compound & symmetry & theory & result & measured \\
\hline
strontium mercury oxide (SrHgO$_{2}$) & P6$_{3}$/mmc & r2SCAN & density ρ 6.575 g/cm^3; a 3.834 Å; cell parameter along the c axis 12.71 Å; mean distance between the strontium site and the 6 closest atoms 2.524 Å & - \\
zinc-blende LiF & - & HSE06 & density ρ 2.152 g/cm^3; average distance from each atom to its closest neighbor 1.866 Å; a 4.310 Å; mean distance between the fluorine site and the 4 closest atoms 1.866 Å & LiF (NaCl type, Fm-3m): density 2.64 g/cm³ \\